crystal & system & functional & normal stress (at 0% strain) [GPa] & normal stress (at 3% strain) [GPa] & normal stress (at 6% strain) [GPa] & normal stress (at 9% strain) [GPa] & normal stress (at 12% strain) [GPa] & normal stress (at 15% strain) [GPa] \\
\hline
a perfect crystal of fcc Au & pulled normal to (111) at 0 K with the lateral lattice held and no shear, in its smallest cell, which allows no slip, tension positive & PBEsol & 0.2 & 5.7 & 9.9 & 12.8 & 14.7 & 15.7 \\
bulk fcc Cu without defects & stretched perpendicular to the (513) plane at 0 K, zero lateral and shear strain, smallest unit cell, which cannot slip, positive values tensile & RPBE & 0.0 & 4.6 & 8.4 & 11.3 & 13.3 & 14.6 \\